DFT results

DFT-HSE06 run on monoclinic zirconium dioxide, Al_Zr–Vac_O, charge +2, spin 1/2, on the O site with 3 Zr at a mean 2.09 Å, about C1 symmetry, nucleus: Zr with 7 O at 2.04 to 2.30 Å, 4.35 Å from the atom with the most spin finished: e²qQ/h (⁹¹Zr) = -25.4 MHz, nuclear quadrupole coupling asymmetry η = 0.34, spin-up minus spin-down electron count in the atom's Voronoi cell = 0.004 electrons, s-orbital spin population in the atom's PAW sphere = 0.001 electrons, PAW-sphere p spin population of the atom = 0.001 electrons, d-orbital spin population in the atom's PAW sphere = 0.002 electrons